[AM05] SnVS4 (#65): lowest optical phonon at the zone centre (negative if imaginary) = -71.48 cm⁻¹
[rigid-ion Morse (force field)] ZrGeSi2O8 (#5): lowest optical phonon at the zone centre (negative if imaginary) = 74.51 cm⁻¹
[BLYP] wurtzite HgS (P63mc), -3.6% uniaxial strain along [11-20]: lowest optical phonon at the zone centre (negative if imaginary) = 24.61 cm⁻¹
[MACE-MPA-0 (machine-learned potential)] lanthanum lutetium oxide (LaLuO3) (#167): lowest optical phonon at the zone centre (negative if imaginary) = -118.5 cm⁻¹
[rigid-ion Morse (force field)] 2H-copper aluminum oxide (#194), uniaxial [0001] strain of -1.5%: lowest optical phonon at the zone centre (negative if imaginary) = -110.6 cm⁻¹
[CHGNet 0.3.0 (machine-learned potential)] WPbO5 (#107): lowest optical phonon at the zone centre (negative if imaginary) = -108.0 cm⁻¹
[SevenNet-l3i5 (machine-learned potential)] Au2S3I (#166): lowest optical phonon at the zone centre (negative if imaginary) = 30.61 cm⁻¹
[PET-OMat-S (machine-learned potential)] NiPd2PtSi2 (#156): lowest optical phonon at the zone centre (negative if imaginary) = 92.55 cm⁻¹
[PET-OMat-S (machine-learned potential)] Ga2InAs2Sb (#156): lowest optical phonon at the zone centre (negative if imaginary) = 39.56 cm⁻¹
[DFT (r2SCAN)] Cu2ZnO4 (I41/amd): lowest optical phonon at the zone centre (negative if imaginary) = 89.29 cm⁻¹
[PET-OMAD-S (machine-learned potential)] antiperovskite Ca3PbO (Pm-3m), at 2 GPa: lowest optical phonon at the zone centre (negative if imaginary) = 111.6 cm⁻¹
[DFT (r2SCAN)] δ-WN (P-6m2), +1.5% uniaxial strain along [11-20]: lowest optical phonon at the zone centre (negative if imaginary) = 468.4 cm⁻¹
[MACE-MPA-0 (machine-learned potential)] PtFe2Ru (#123) (remark: not the ground state): lowest optical phonon at the zone centre (negative if imaginary) = 102.8 cm⁻¹
[GFN1-xTB (tight binding)] In4PAs2Sb (#25): lowest optical phonon at the zone centre (negative if imaginary) = -29.62 cm⁻¹
[EAM (force field)] Ag3Pd3Fe2 (#99): lowest optical phonon at the zone centre (negative if imaginary) = 90.45 cm⁻¹
[DFT-PBEsol] Al2GaInN4 (#6), uniaxial [100] strain of -0.75%: lowest optical phonon at the zone centre (negative if imaginary) = 113.9 cm⁻¹, mean electronic relative permittivity = 5.608, long-wavelength refractive index (mean over directions) = 2.368
[SevenNet-l3i5 (machine-learned potential)] hexagonal WSi2 (P6222), +2.4% biaxial strain in the (0001) plane: lowest optical phonon at the zone centre (negative if imaginary) = 87.59 cm⁻¹
[r2SCAN+rVV10] tantalum diboride (TaB2) (#194): lowest optical phonon at the zone centre (negative if imaginary) = 93.67 cm⁻¹
[PET-OMAD-S (machine-learned potential)] dhcp Al (P63/mmc): lowest optical phonon at the zone centre (negative if imaginary) = 98.45 cm⁻¹
[r2SCAN+rVV10] 1T-tin diselenide: lowest optical phonon at the zone centre (negative if imaginary) = 122.3 cm⁻¹
[SevenNet-0 (machine-learned potential)] Hf2InKO6 (#123): lowest optical phonon at the zone centre (negative if imaginary) = -151.4 cm⁻¹
[DFT-PBE] aluminum hydride (AlH3) (#167): lowest optical phonon at the zone centre (negative if imaginary) = 308.0 cm⁻¹
[SevenNet-0 (machine-learned potential)] AlInO3 (#12): lowest optical phonon at the zone centre (negative if imaginary) = -78.17 cm⁻¹
[SevenNet-0+D3(BJ) (machine-learned potential)] Cd2SSe (#160), biaxially strained by +0.5% in the (0001) plane: lowest optical phonon at the zone centre (negative if imaginary) = 37.04 cm⁻¹
[DFT-PBEsol] WHfO5 (#107): lowest optical phonon at the zone centre (negative if imaginary) = -176.1 cm⁻¹
[optB88-vdW] hafnium silicon telluride (HfSiTe), sheet, biaxial in-plane strain ε = +0.5%: lowest optical phonon at the zone centre (negative if imaginary) = 40.49 cm⁻¹
[DFT-PBEsol] potassium tetrachloropalladate(II) (K2PdCl4) (#123), biaxially strained by -0.75% in the (001) plane: lowest optical phonon at the zone centre (negative if imaginary) = 79.63 cm⁻¹
[SevenNet-0+D3(BJ) (machine-learned potential)] ZrHfMgSrO6 (#25): lowest optical phonon at the zone centre (negative if imaginary) = -27.69 cm⁻¹
[DFT (LDA)] Al2PSb (#160), biaxially strained by -0.5% in the (0001) plane: lowest optical phonon at the zone centre (negative if imaginary) = 74.20 cm⁻¹
[DFT-PBEsol] Al5P2As3 (#119), under uniaxial strain of +2% in the [100] direction, other dimensions fixed: lowest optical phonon at the zone centre (negative if imaginary) = 75.07 cm⁻¹, mean electronic relative permittivity = 9.129, long-wavelength refractive index (mean over directions) = 3.021
[PET-OMat-S (machine-learned potential)] CdSnPAs (R3m): lowest optical phonon at the zone centre (negative if imaginary) = 46.12 cm⁻¹
[MACE-MPA-0 (machine-learned potential)] Na2MgGeO4 (Pmm2): lowest optical phonon at the zone centre (negative if imaginary) = -287.2 cm⁻¹